First-principles data

## monoclinic Rh$_{4}$CuNiAl$_{6}$ (space group C2/m, No. 12)
MS-PBEl results
remark: doubtful: it includes the strain energy of another functional's geometry
ΔH$_{mix}$ relative to Rh$_{2}$CuAl$_{3}$ (Cmmm) and Rh$_{2}$NiAl$_{3}$ (Cmmm): 2.430 meV/atom